wurtzite-type ZnO with sodium substituted on 8.33% and indium on 8.33% of the cation sites, unstressed, disorder represented by a single Zn₄₀Na₄In₄O₄₈ quasirandom cell | r2SCAN+rVV10 | (Z*11 + Z*22)/2 of Zn, mean, with axis 3 along c: 2.09 e | mean Born dynamical charge of Zn along [0001] or [001] (c axis): 2.11 e | (Z*11 + Z*22)/2 of Na, mean, with axis 3 along c: 1.01 e | mean Born dynamical charge of Na along [0001] or [001] (c axis): 1.09 e | (Z*11 + Z*22)/2 of In, mean, with axis 3 along c: 2.92 e | mean Born dynamical charge of In along [0001] or [001] (c axis): 3.00 e